Computed values

When Au1 In1 Te2 (No. 156) is calculated with r2SCAN meta-GGA (remark: doubtful: it includes the strain energy of another functional's geometry), the ΔHf is -0.25 eV atom⁻¹.
We ran PBE+D3(BJ) on ZrBr3 (P63/mcm) (+1.6% biaxial strain in the (11-20) plane) (remark: doubtful) and found that its DOS near EF (about ±0.2 eV) is 0.419 states/eV per atom.
We ran DFT (PBE) on Cd4Zn4STe7 (Cm) (+2% biaxial strain in the (100) plane) and found that its volume is 32.0 Å³ per atom.
When Al1 N2 W1 (No. 187) (in the VWN2 lattice) is calculated with r2SCAN meta-GGA, the mean NN distance is 2.116 Å and the mean Al-site bond distance (CN = 6) is 2.077 Å.
When Au1 Pb4 Rh1 (No. 97) (under uniaxial strain of -0.8% in the [110] direction) is calculated with DFT (PBEsol), the volume is 23.3 Å³ per atom.
When Cd2 O3 S1 Zn2 (No. 123) is calculated with DFT (PBE) (remark: doubtful), the DOS near EF (about ±0.2 eV) is 0.099 states/eV per atom.
When Li3 Ni2 O6 Sb1 (No. 15) is calculated with SCAN (remark: doubtful: it includes the strain energy of another functional's geometry), the ΔE relative to the C2/m ordered structure (67% unlike pairs) is 103.2 meV/atom.
When Co1 Mn1 Pd3 Pt3 (No. 25) is calculated with DFT (PBE), the volume is 14.8 Å³ per atom.